Simulation summary

When SrIn2As2 (space group P63/mmc) is calculated with LDA, the elastic stiffness constant C33 is 94.2 GPa, the elastic stiffness constant C44 is 31.1 GPa and the elastic stiffness constant C66 is 34.4 GPa. When TiMnO3-I (on the r2SCAN+U structure) is calculated with G0W0 from r²SCAN+U, the calculated min. direct gap is 3.57 eV.